formula	space group	case	method	result
Zr2NiZn3	P63/mmc	(10-10) surface, 4.4 Å film	HSE	work function φ 3.41 eV
monoclinic InNbO$_{4}$	P2/c, #13	-	PBEsol+DMFT	largest lasting magnetic moment of any d shell in the paramagnetic regime 0.067 Bohr magnetons; largest instantaneous d-shell moment m$_{inst}$ 1.355 Bohr magnetons
In2Si2O7	C2/m	Pt substituting for In, 1 in 6	HSE	substitutional energy 4.83 eV
tetragonal MgSc$_{4}$Zr(101) surface	P4/mmm, #123	d$_{slab}$ = 12.4 Å	r²SCAN	surface energy 1.39 J m⁻²